{"formula": "ZrSiGe2O8", "sg": "P2/m", "xc": "LDA", "remark": "doubtful: it includes the strain energy of another functional's geometry", "energy of mixing from ZrGe3O8 and ZrSi3O8 in the P2/m structure [meV/atom]": 7.121}